First-principles data

the reaction Ru(CH3)Cp(CO)2* → Ru(CH3)(CO)2* + (Cp)* on Ru(0001) precovered with 10.1 O per nm², 1.59 nm² cell by RPBE//rev-vdW-DF2 (remark: DFT didn't follow the whole path; the clean surface's value is doubtful; it binds differently on the clean surface) => ΔEa,app (covered − clean), with gas-phase reference states 2.48 eV